First-principles data

[GGA-PBEsol] (2×1) Si(001) with H termination everywhere else, band of the wag of SiH2 bonded to Ge and Si (one mode per cell) at the reacting site after the step Si2H6(g) → Si2H5* + H* (at the two atoms of one dimer (bare Si and bare Ge)), in-plane cell area of 2.4 nm² (remark: not checked against measurements; the product may have lower forms; rough, from few k-points): infrared intensity (per cell, summed over both in-plane directions) = 210 km/mol
[GGA-PBEsol] α-quartz SiO2(10-10) with 7.6 vicinal silanols per nm², band of the bend of OH bonded to Si (mixed with the motion of the slab's own bonds; 10 modes per cell), in-plane cell area of 1.3 nm² (remark: not checked against measurements; rough, from few k-points): infrared intensity (per cell, summed over both in-plane directions) = 800 km/mol
[rev-vdW-DF2] β-Si3N4(0001) with 6.0 NH2/nm² and 6.0 NH/nm², band of the umbrella of CH3 bonded to N (mixed with the antisymmetric deformation of CH3 bonded to Si; 2 modes per cell) at the reacting site after the step N-H* + SiMe2(NMe2)2 → N-SiMe2(NMe2)* + HNMe2, in-plane cell area of 1.5 nm² (remark: not checked against measurements; the product may have lower forms): infrared intensity (per cell, field normal to the surface) = 0.8 km/mol